Computed values

* GaN (P63mc), Be on Ga's site at the threading edge (a-type) dislocation, Burgers vector 1/3⟨11-20⟩, line along [0001], glide plane (1-100), core structure: 8 ring, one defect per 10.4 Å of line: r2SCAN distance between Be and its closest neighboring atom at the core, charge -1 1.59 angstrom, Löwdin Q(Be), core site, charge state -1 1.58 e, separation between the most favourable binding site and the centre of the dislocation core in charge state -1 1.0 angstrom, excess Voronoi volume, in the undecorated dislocation core, of the lowest-energy site for defect charge -1 6.8 %